## Ag-Sn-Bi compound AgSnBi [No. 129]
r2SCAN+SOC results
remark: doubtful: it includes the strain energy of another functional's geometry
energy relative to the F-43m order: -6.104 meV/atom

## TaRuCoGa [P4/nmm]
r2SCAN meta-GGA results
remark: doubtful: it includes the strain energy of another functional's geometry
energy relative to the F-43m order: -1.858 meV/atom

## HfCoPdIn [P4/nmm]
MACE-MPA-0 (machine-learned potential) results
energy relative to the F-43m order: -60.26 meV/atom

## Ir-Rh-Zn-Al compound IrRhZnAl [No. 93]
HSE06 hybrid DFT results
remark: doubtful: it includes the strain energy of another functional's geometry
energy relative to the F-43m order: 3.249 meV/atom